Within r2SCAN+rVV10, AgScS2 (R3m, rhombohedral) is found to have a crystallographic density Dx of 4.38 g/cc, a decomposition energy ΔEd (compound minus competing phases) of 10 meV atom⁻¹ and a cohesive energy of 4.81 eV per atom. Within r²SCAN, CuCd24Zn7O32 (Cm, monoclinic) (remark: the magnetic order is undecided) is found to have a magnetic moment per atom of 0.02 μ_B/atom. The (10-10) surface of MoGe2 (P6222) was studied in r²SCAN, where its workfunction equals 4.30 eV. Within PBEsol, the (0001) facet of tantalum digermanide (P6222, hexagonal) is found to have a surface formation energy of 2.00 J/m2. A Pt-for-Sc substitution in Y3ScO6 (Ia-3, cubic) was studied in the study of a defect (r2SCAN, against HSE06's band edges), where its mid-gap defect formation energy in the most favourable chemical-potential limit equals 1.46 eV. Within the study of a defect (r2SCAN+rVV10, against HSE06's band edges, with one trapped carrier's self-interaction removed), a Na-for-Hg substitution in cinnabar-type mercury selenide (P3221, trigonal) is found to have a mid-gap defect formation energy in the most favourable chemical-potential limit of 0.33 eV. Within r²SCAN, the (010) surface of Hf3PdN (Cmcm) is found to have a workfunction of 4.51 eV. Cd24Be5SnSe30 (C2, monoclinic) was studied in HSEsol, where its ΔEf equals -0.72 eV per atom. The (211) facet of Co4Be3Ge (P4/mmm, tetragonal) (no spin) was studied in r2SCAN+rVV10, where its surface formation energy equals 3.27 J/m2. Within band alignment in DD-RSH-CAM (as a correction to r2SCAN), the (100) surface of zircon-type LuVO4 (I41/amd) (against: water) is found to have a CBM energy above the H⁺/H₂ level at pH 7 (DD-RSH-CAM) of 0.28 eV, a DD-RSH-CAM band-edge overpotential available for oxygen evolution at pH 7 of 4.48 eV and a DD-RSH-CAM minimum band-edge margin for straddling the water redox potentials at neutral pH of 0.28 eV. Zr3GeN (Cmcm) was studied in r²SCAN, where its elongation of the crystal's equilibrium form equals 1.18, its flatness of the Wulff construction equals 1.03, its area fraction of the dominant facet family in the Wulff shape equals 45.6 %, its surface energy weighted by Wulff facet area fractions equals 1.87 J/m2, its nanoparticle formation energy (size 5 nm) equals -1.047 eV per atom and its equilibrium morphology sphericity equals 0.92. Within r²SCAN, the (114) facet of La3Ni4P4 (Immm, orthorhombic) (no spin) is found to have a surface formation energy of 1.13 J/m2. Within r²SCAN, the (111) facet of CuAu3 (Pm-3m, cubic) is found to have a surface formation energy of 0.99 J/m2. Within r2SCAN+rVV10, CaZr3N4 (I4/mmm, tetragonal) is found to have an elastic shear modulus of 167 GPa and an E of 404 GPa. The (100) surface of TiAs2O7 (C2/c) was studied in r2SCAN+rVV10, where its ionization energy equals 9.20 eV. ScHO (R-3m, rhombohedral) was studied in vdW-DF3-opt2, where its average volume per atom equals 10.0 Å³ per atom. Within r2SCAN+rVV10, the (011) facet of manganous phosphate (P21/c, monoclinic) is found to have a surface formation energy of 0.68 J/m2. Cs2SiS3 (C2/m, monoclinic) was studied in HSE06, where its computed minimum direct band gap equals 4.08 eV. Li2Si3O7 (Pbcm) was studied in r²SCAN, where its elastic shear modulus equals 46 GPa and its E equals 115 GPa. Ti4MoCo (P3m1) was studied in r²SCAN, where its magnetic moment per atom equals 0.35 μ_B/atom. The (10-11) facet of CaTi2N3 (P-3m1, trigonal) was studied in r²SCAN, where its surface formation energy equals 1.40 J/m2. Within HSE06, Mg2ZnO3 (Cmcm, orthorhombic) is found to have an average volume per atom of 11.1 Å³ per atom. CsSc3Te4 (P63/mmc) was studied in r²SCAN, where its elongation of the crystal's equilibrium form equals 1, its flatness of the Wulff construction equals 1.223, its area fraction of the dominant facet family in the Wulff shape equals 34 %, its surface energy weighted by Wulff facet area fractions equals 0.43 J/m2, its nanoparticle formation energy (size 5 nm) equals -1.261 eV per atom and its equilibrium morphology sphericity equals 0.91. Within r²SCAN, Ta7V6 (R-3m, rhombohedral) is found to have a crystallographic density Dx of 12.56 g/cc, a decomposition energy ΔEd (compound minus competing phases) of 38 meV atom⁻¹, a cohesive energy of 6.50 eV per atom and a total density of states (TDOS) at EF of 1.09 per eV per atom.